PBEsol + Boltzmann transport with a constant relaxation time run on ZnZr5Sb3 in P63/mcm, r2SCAN-relaxed structure (remark: the same calculation in r2SCAN missed its lab check on Hall coefficients for a constant mean free path) finished: ordinary low-field Hall coefficient R_H for B ∥ a at 295 K (negative for electrons) = 4.80 ×10⁻¹⁰ m³/C, low-field ordinary Hall coefficient R_H at 295 K for B ∥ c = -20.7 ×10⁻¹⁰ m³/C, ordinary R_H at 295 K (low-field limit, directional average, negative if electron-like) = -3.71 ×10⁻¹⁰ m³/C
LAK + Boltzmann transport with a constant mean free path run on zirconium disilicide in Cmcm, r2SCAN-optimized geometry with lattice parameters c < a < b (remark: the same calculation in r2SCAN missed its lab check; a component's sign depends on the scattering that is assumed; so anisotropic that a polycrystal's value can lie far from the mean) finished: ordinary low-field Hall coefficient R_H for B ∥ a at 295 K (negative for electrons) = -18.4 ×10⁻¹⁰ m³/C, ordinary Hall coefficient R_0 at 295 K in a weak field parallel to b (negative for electron-like carriers) = -4.60 ×10⁻¹⁰ m³/C, low-field ordinary Hall coefficient R_H at 295 K for B ∥ c = -20.8 ×10⁻¹⁰ m³/C, ordinary R_H at 295 K (low-field limit, directional average, negative if electron-like) = -14.6 ×10⁻¹⁰ m³/C
r²SCAN + spin-orbit coupling + Boltzmann transport with a constant relaxation time run on Ni3Mo in Pmmn, relaxed using the r2SCAN functional, a the shortest axis and b the longest (remark: the same calculation in r2SCAN missed its lab check on Hall coefficients for a constant mean free path; a component's sign depends on the scattering that is assumed; so anisotropic that a polycrystal's value can lie far from the mean) finished: ordinary low-field Hall coefficient R_H for B ∥ a at 295 K (negative for electrons) = 3.27 ×10⁻¹⁰ m³/C, ordinary Hall coefficient R_0 at 295 K in a weak field parallel to b (negative for electron-like carriers) = 1.66 ×10⁻¹⁰ m³/C, low-field ordinary Hall coefficient R_H at 295 K for B ∥ c = 0.860 ×10⁻¹⁰ m³/C, ordinary R_H at 295 K (low-field limit, directional average, negative if electron-like) = 1.93 ×10⁻¹⁰ m³/C
r²SCAN + Boltzmann transport with a constant relaxation time run on PbAl5Ba5 in P-6m2, r2SCAN-relaxed structure (remark: this method missed its lab check on Hall coefficients for a constant mean free path) finished: ordinary low-field Hall coefficient R_H for B ∥ a at 295 K (negative for electrons) = 8.99 ×10⁻¹⁰ m³/C, low-field ordinary Hall coefficient R_H at 295 K for B ∥ c = -13.7 ×10⁻¹⁰ m³/C, ordinary R_H at 295 K (low-field limit, directional average, negative if electron-like) = 1.44 ×10⁻¹⁰ m³/C
r²SCAN + Boltzmann transport with a constant relaxation time run on γ-Rh2SrAs2, r2SCAN-relaxed structure (remark: this method missed its lab check on Hall coefficients for a constant mean free path; the mean Hall coefficient's sign depends on the scattering that is assumed) finished: ordinary low-field Hall coefficient R_H for B ∥ a at 295 K (negative for electrons) = 0.820 ×10⁻¹⁰ m³/C, low-field ordinary Hall coefficient R_H at 295 K for B ∥ c = 0.520 ×10⁻¹⁰ m³/C, ordinary R_H at 295 K (low-field limit, directional average, negative if electron-like) = 0.720 ×10⁻¹⁰ m³/C
r²SCAN + Boltzmann transport with a constant mean free path run on Pt2YB in P6222, r2SCAN-relaxed structure (remark: this method missed its lab check; the mean Hall coefficient's sign depends on the scattering that is assumed; the bands' parts of the mean Hall coefficient nearly cancel, so unequal scattering could change even its sign) finished: ordinary low-field Hall coefficient R_H for B ∥ a at 295 K (negative for electrons) = 9.33 ×10⁻¹⁰ m³/C, low-field ordinary Hall coefficient R_H at 295 K for B ∥ c = 1.92 ×10⁻¹⁰ m³/C, ordinary R_H at 295 K (low-field limit, directional average, negative if electron-like) = 6.86 ×10⁻¹⁰ m³/C
LAK + Boltzmann transport with a constant relaxation time run on In3Ni2 in P-3m1, r2SCAN-relaxed structure (remark: the same calculation in r2SCAN missed its lab check on Hall coefficients for a constant mean free path) finished: ordinary low-field Hall coefficient R_H for B ∥ a at 295 K (negative for electrons) = 3.22 ×10⁻¹⁰ m³/C, low-field ordinary Hall coefficient R_H at 295 K for B ∥ c = 4.60 ×10⁻¹⁰ m³/C, ordinary R_H at 295 K (low-field limit, directional average, negative if electron-like) = 3.68 ×10⁻¹⁰ m³/C
r²SCAN + Boltzmann transport with a constant relaxation time run on B1 lanthanum monoselenide, r2SCAN-relaxed structure (remark: this method missed its lab check on Hall coefficients for a constant mean free path; without dispersion, so weakly bound layers or chains may lie too far apart) finished: ordinary low-field Hall coefficient R_H at 295 K (negative for electrons) = -3.14 ×10⁻¹⁰ m³/C
r²SCAN + Boltzmann transport with a constant relaxation time run on diruthenium phosphide in Pnma, r2SCAN-relaxed structure, b < a < c (remark: this method missed its lab check on Hall coefficients for a constant mean free path; a component's sign depends on the scattering that is assumed) finished: ordinary low-field Hall coefficient R_H for B ∥ a at 295 K (negative for electrons) = -5.15 ×10⁻¹⁰ m³/C, ordinary Hall coefficient R_0 at 295 K in a weak field parallel to b (negative for electron-like carriers) = -10.3 ×10⁻¹⁰ m³/C, low-field ordinary Hall coefficient R_H at 295 K for B ∥ c = -5.43 ×10⁻¹⁰ m³/C, ordinary R_H at 295 K (low-field limit, directional average, negative if electron-like) = -6.96 ×10⁻¹⁰ m³/C
r²SCAN + spin-orbit coupling + Boltzmann transport with a constant mean free path run on hexagonal close-packed strontium, r2SCAN-relaxed structure (remark: the same calculation in r2SCAN missed its lab check) finished: ordinary low-field Hall coefficient R_H for B ∥ a at 295 K (negative for electrons) = 6.09 ×10⁻¹⁰ m³/C, low-field ordinary Hall coefficient R_H at 295 K for B ∥ c = 22.8 ×10⁻¹⁰ m³/C, ordinary R_H at 295 K (low-field limit, directional average, negative if electron-like) = 11.7 ×10⁻¹⁰ m³/C
r²SCAN + spin-orbit coupling + Boltzmann transport with a constant mean free path run on Pd15P2 in R-3, r2SCAN-relaxed structure (remark: the same calculation in r2SCAN missed its lab check; the mean Hall coefficient's sign depends on the scattering that is assumed) finished: ordinary low-field Hall coefficient R_H for B ∥ a at 295 K (negative for electrons) = 0.617 ×10⁻¹⁰ m³/C, low-field ordinary Hall coefficient R_H at 295 K for B ∥ c = -1.49 ×10⁻¹⁰ m³/C, ordinary R_H at 295 K (low-field limit, directional average, negative if electron-like) = -0.086 ×10⁻¹⁰ m³/C
HSE06 + Boltzmann transport with a constant mean free path run on Ni2BaP4 in Immm, r²SCAN geometry, a < b < c setting (remark: the same calculation in r2SCAN missed its lab check) finished: ordinary low-field Hall coefficient R_H for B ∥ a at 295 K (negative for electrons) = 5.17 ×10⁻¹⁰ m³/C, ordinary Hall coefficient R_0 at 295 K in a weak field parallel to b (negative for electron-like carriers) = 9.60 ×10⁻¹⁰ m³/C, low-field ordinary Hall coefficient R_H at 295 K for B ∥ c = 4.56 ×10⁻¹⁰ m³/C, ordinary R_H at 295 K (low-field limit, directional average, negative if electron-like) = 6.44 ×10⁻¹⁰ m³/C
HSE06 + Boltzmann transport with a constant relaxation time run on RhTi2 in I4/mmm, r2SCAN-relaxed structure (remark: the same calculation in r2SCAN missed its lab check on Hall coefficients for a constant mean free path) finished: ordinary low-field Hall coefficient R_H for B ∥ a at 295 K (negative for electrons) = -0.709 ×10⁻¹⁰ m³/C, low-field ordinary Hall coefficient R_H at 295 K for B ∥ c = 4.50 ×10⁻¹⁰ m³/C, ordinary R_H at 295 K (low-field limit, directional average, negative if electron-like) = 1.03 ×10⁻¹⁰ m³/C
LAK + Boltzmann transport with a constant mean free path run on GaIr5Mg2B2 in P4/mbm, r2SCAN-relaxed structure (remark: the same calculation in r2SCAN missed its lab check) finished: ordinary low-field Hall coefficient R_H for B ∥ a at 295 K (negative for electrons) = 3.76 ×10⁻¹⁰ m³/C, low-field ordinary Hall coefficient R_H at 295 K for B ∥ c = 1.56 ×10⁻¹⁰ m³/C, ordinary R_H at 295 K (low-field limit, directional average, negative if electron-like) = 3.03 ×10⁻¹⁰ m³/C
LAK + Boltzmann transport with a constant relaxation time run on lanthanum ditelluride in Pma2, r2SCAN-relaxed structure, b < a < c (remark: the same calculation in r2SCAN missed its lab check on Hall coefficients for a constant mean free path; without dispersion, so weakly bound layers or chains may lie too far apart; its Fermi surface is small, so slight doping could change this greatly; so anisotropic that a polycrystal's value can lie far from the mean) finished: ordinary low-field Hall coefficient R_H for B ∥ a at 295 K (negative for electrons) = -882 ×10⁻¹⁰ m³/C, ordinary Hall coefficient R_0 at 295 K in a weak field parallel to b (negative for electron-like carriers) = -436 ×10⁻¹⁰ m³/C, low-field ordinary Hall coefficient R_H at 295 K for B ∥ c = 130 ×10⁻¹⁰ m³/C, ordinary R_H at 295 K (low-field limit, directional average, negative if electron-like) = -396 ×10⁻¹⁰ m³/C
PBEsol + Boltzmann transport with a constant relaxation time run on Sn2Cu2Ca in C2/m, r²SCAN geometry, b < c < a setting (remark: the same calculation in r2SCAN missed its lab check on Hall coefficients for a constant mean free path) finished: ordinary R_H at 295 K (low-field limit, directional average, negative if electron-like) = 1.68 ×10⁻¹⁰ m³/C
r²SCAN + Boltzmann transport with a constant mean free path run on SnIrLu in P-62m, r2SCAN-relaxed structure (remark: this method missed its lab check; a component's sign depends on the scattering that is assumed; so anisotropic that a polycrystal's value can lie far from the mean) finished: ordinary low-field Hall coefficient R_H for B ∥ a at 295 K (negative for electrons) = -1.06 ×10⁻¹⁰ m³/C, low-field ordinary Hall coefficient R_H at 295 K for B ∥ c = 14.9 ×10⁻¹⁰ m³/C, ordinary R_H at 295 K (low-field limit, directional average, negative if electron-like) = 4.25 ×10⁻¹⁰ m³/C
r²SCAN + Boltzmann transport with a constant relaxation time run on D023-Ga3Zr, r2SCAN-relaxed structure (remark: this method missed its lab check on Hall coefficients for a constant mean free path; so anisotropic that a polycrystal's value can lie far from the mean) finished: ordinary low-field Hall coefficient R_H for B ∥ a at 295 K (negative for electrons) = -4.62 ×10⁻¹⁰ m³/C, low-field ordinary Hall coefficient R_H at 295 K for B ∥ c = -2.33 ×10⁻¹⁰ m³/C, ordinary R_H at 295 K (low-field limit, directional average, negative if electron-like) = -3.86 ×10⁻¹⁰ m³/C
PBEsol + Boltzmann transport with a constant relaxation time run on B2 RuHf, r2SCAN-relaxed structure (remark: the same calculation in r2SCAN missed its lab check on Hall coefficients for a constant mean free path) finished: ordinary low-field Hall coefficient R_H at 295 K (negative for electrons) = 3.21 ×10⁻¹⁰ m³/C
PBEsol + Boltzmann transport with a constant relaxation time run on NiLaBN in P4/nmm, r2SCAN-relaxed structure (remark: the same calculation in r2SCAN missed its lab check on Hall coefficients for a constant mean free path) finished: ordinary low-field Hall coefficient R_H for B ∥ a at 295 K (negative for electrons) = -2.12 ×10⁻¹⁰ m³/C, low-field ordinary Hall coefficient R_H at 295 K for B ∥ c = -0.686 ×10⁻¹⁰ m³/C, ordinary R_H at 295 K (low-field limit, directional average, negative if electron-like) = -1.64 ×10⁻¹⁰ m³/C
r²SCAN + spin-orbit coupling + Boltzmann transport with a constant relaxation time run on rock-salt lanthanum bismuthide, r2SCAN-relaxed structure (remark: the same calculation in r2SCAN missed its lab check on Hall coefficients for a constant mean free path; without dispersion, so weakly bound layers or chains may lie too far apart; the mean Hall coefficient's sign depends on the scattering that is assumed) finished: ordinary low-field Hall coefficient R_H at 295 K (negative for electrons) = -8.19 ×10⁻¹⁰ m³/C
PBEsol + Boltzmann transport with a constant mean free path run on fully lithiated graphite (LiC6), r2SCAN-relaxed structure (remark: the same calculation in r2SCAN missed its lab check; so anisotropic that a polycrystal's value can lie far from the mean) finished: ordinary low-field Hall coefficient R_H for B ∥ a at 295 K (negative for electrons) = -3.84 ×10⁻¹⁰ m³/C, low-field ordinary Hall coefficient R_H at 295 K for B ∥ c = 0.044 ×10⁻¹⁰ m³/C, ordinary R_H at 295 K (low-field limit, directional average, negative if electron-like) = -2.54 ×10⁻¹⁰ m³/C
LAK + Boltzmann transport with a constant mean free path run on Ni3P in I-4, r2SCAN structure (remark: the same calculation in r2SCAN missed its lab check; so anisotropic that a polycrystal's value can lie far from the mean) finished: ordinary low-field Hall coefficient R_H for B ∥ a at 295 K (negative for electrons) = -0.672 ×10⁻¹⁰ m³/C, low-field ordinary Hall coefficient R_H at 295 K for B ∥ c = 4.60 ×10⁻¹⁰ m³/C, ordinary R_H at 295 K (low-field limit, directional average, negative if electron-like) = 1.09 ×10⁻¹⁰ m³/C
r²SCAN + spin-orbit coupling + Boltzmann transport with a constant relaxation time run on Pd2Ca3 in R-3, r2SCAN-relaxed structure (remark: the same calculation in r2SCAN missed its lab check on Hall coefficients for a constant mean free path; a component's sign depends on the scattering that is assumed) finished: ordinary low-field Hall coefficient R_H for B ∥ a at 295 K (negative for electrons) = -3.17 ×10⁻¹⁰ m³/C, low-field ordinary Hall coefficient R_H at 295 K for B ∥ c = -11.3 ×10⁻¹⁰ m³/C, ordinary R_H at 295 K (low-field limit, directional average, negative if electron-like) = -5.90 ×10⁻¹⁰ m³/C
r²SCAN + Boltzmann transport with a constant relaxation time run on Zr2Si in I4/mcm, r2SCAN structure (remark: this method missed its lab check on Hall coefficients for a constant mean free path; a component's sign depends on the scattering that is assumed; so anisotropic that a polycrystal's value can lie far from the mean) finished: ordinary low-field Hall coefficient R_H for B ∥ a at 295 K (negative for electrons) = 0.909 ×10⁻¹⁰ m³/C, low-field ordinary Hall coefficient R_H at 295 K for B ∥ c = 16.7 ×10⁻¹⁰ m³/C, ordinary R_H at 295 K (low-field limit, directional average, negative if electron-like) = 6.17 ×10⁻¹⁰ m³/C
r²SCAN + Boltzmann transport with a constant relaxation time run on In4PbBi3 in I4/mcm, r2SCAN structure (remark: this method missed its lab check on Hall coefficients for a constant mean free path; without dispersion, so weakly bound layers or chains may lie too far apart; so anisotropic that a polycrystal's value can lie far from the mean) finished: ordinary low-field Hall coefficient R_H for B ∥ a at 295 K (negative for electrons) = 12.1 ×10⁻¹⁰ m³/C, low-field ordinary Hall coefficient R_H at 295 K for B ∥ c = 6.02 ×10⁻¹⁰ m³/C, ordinary R_H at 295 K (low-field limit, directional average, negative if electron-like) = 10.1 ×10⁻¹⁰ m³/C
HSE06 + Boltzmann transport with a constant mean free path run on Co6ZrGe6 in P6/mmm, r2SCAN-relaxed structure (remark: the same calculation in r2SCAN missed its lab check; so anisotropic that a polycrystal's value can lie far from the mean) finished: ordinary low-field Hall coefficient R_H for B ∥ a at 295 K (negative for electrons) = 0.226 ×10⁻¹⁰ m³/C, low-field ordinary Hall coefficient R_H at 295 K for B ∥ c = 5.20 ×10⁻¹⁰ m³/C, ordinary R_H at 295 K (low-field limit, directional average, negative if electron-like) = 1.88 ×10⁻¹⁰ m³/C
HSE06 + Boltzmann transport with a constant mean free path run on AuLu2 in Pnma, r2SCAN-relaxed structure, b < a < c (remark: the same calculation in r2SCAN missed its lab check; the mean Hall coefficient's sign depends on the scattering that is assumed) finished: ordinary low-field Hall coefficient R_H for B ∥ a at 295 K (negative for electrons) = 8.54 ×10⁻¹⁰ m³/C, ordinary Hall coefficient R_0 at 295 K in a weak field parallel to b (negative for electron-like carriers) = -26.0 ×10⁻¹⁰ m³/C, low-field ordinary Hall coefficient R_H at 295 K for B ∥ c = 10.0 ×10⁻¹⁰ m³/C, ordinary R_H at 295 K (low-field limit, directional average, negative if electron-like) = -2.47 ×10⁻¹⁰ m³/C
r²SCAN + Boltzmann transport with a constant mean free path run on NiZr4P in P4/mcc, r2SCAN-relaxed structure (remark: this method missed its lab check; the bands' parts of the mean Hall coefficient nearly cancel, so unequal scattering could change even its sign) finished: ordinary low-field Hall coefficient R_H for B ∥ a at 295 K (negative for electrons) = 3.93 ×10⁻¹⁰ m³/C, low-field ordinary Hall coefficient R_H at 295 K for B ∥ c = -4.67 ×10⁻¹⁰ m³/C, ordinary R_H at 295 K (low-field limit, directional average, negative if electron-like) = 1.06 ×10⁻¹⁰ m³/C
PBEsol + Boltzmann transport with a constant relaxation time run on C15 Pd2Ca, r2SCAN-relaxed structure (remark: the same calculation in r2SCAN missed its lab check on Hall coefficients for a constant mean free path) finished: ordinary low-field Hall coefficient R_H at 295 K (negative for electrons) = 0.373 ×10⁻¹⁰ m³/C
HSE06 + Boltzmann transport with a constant mean free path run on V3Co in Pm-3n, r2SCAN structure (remark: the same calculation in r2SCAN missed its lab check) finished: ordinary low-field Hall coefficient R_H at 295 K (negative for electrons) = 3.04 ×10⁻¹⁰ m³/C
r²SCAN + Boltzmann transport with a constant mean free path run on Mo3Y2Si4 in P21/c, r2SCAN-optimized geometry with lattice parameters c < a < b (remark: this method missed its lab check) finished: ordinary R_H at 295 K (low-field limit, directional average, negative if electron-like) = -14.5 ×10⁻¹⁰ m³/C